Simulation summary

We ran r2SCAN+SOC on orthorhombic Ca2GeS3 (Immm) and found that its undoped Seebeck coefficient (900 K) is -406 μV/K.